Computed values

* amorphous Hf-Si-Sr-O (cation ratio Hf:Si:Sr = 65:19:16): r2SCAN (remark: a learned potential made the glass) static dielectric constant 13.5
* amorphous Zn74Al26 oxide: r2SCAN (remark: a learned potential made the glass) static dielectric constant 11.5
* amorphous In71Mg29 oxide: r2SCAN (remark: a learned potential made the glass) static dielectric constant 13.9
* amorphous Al86Hf7Si7 oxide: r2SCAN (remark: a learned potential made the glass) static dielectric constant 10.8